Calculated properties

DFT (r2SCAN) predicts that TmVO3 [Pnma] has a shear modulus of 96 GPa and a Young's modulus of 249 GPa.
DFT (r2SCAN) predicts that a (110) slab of Sr3Bi2O6 [No. 139] (remark: perhaps lowered by a distortion) has a surface energy of 1.15 J/m².